Fe₄Co₂Pt₅Ni₅ (space group No. 38) by DFT (PBEsol) → DOS near EF (about ±0.4 eV) 0.867 states/eV per atom, spin polarisation of the electronic states near the Fermi level -48.00 %, maximum site-projected spin moment 2.986 Bohr magnetons
Y₃AuAl₃Si₂(101̄0) (space group No. 189), d_slab = 6.0 Å by mBEEF (remark: doubtful: it includes the strain energy of another functional's geometry) → surface energy γ 1.1 J/m²
TiSnS₃Se (space group No. 44), point defect As_Se, site fraction 1/6 by HISS → DOS near EF (about ±0.4 eV) 0.126 states/eV per atom
RbBeCl₃(0 1 0) (space group No. 36), d_slab = 6.9 Å by hybrid DFT (HSE06) → ionisation energy 7.6 eV
Ga₃NPSb(0 1 0) (space group No. 8), d_slab = 7.5 Å by DFT (r2SCAN) → calculated VBM–CBM gap 1.6 eV
TiWB₂(0 1 0) (space group No. 26), d_slab = 4.5 Å by DFT (PBEsol) → surface energy γ 4.2 J/m²
Nb₃Rh (space group No. 123) by hybrid DFT (HSE06) → DOS near EF (about ±0.4 eV) 0.648 states/eV per atom
SrNi2Ga9 (space group P6/mmm), In substituting for Ga (2-fold site), 1 in 18 by DFT (r2SCAN) (remark: doubtful: the cell's symmetry or starting geometry may have kept it from a lower structure) → average nearest-neighbor distance at the 2-coordinate dopant site 2.422 Å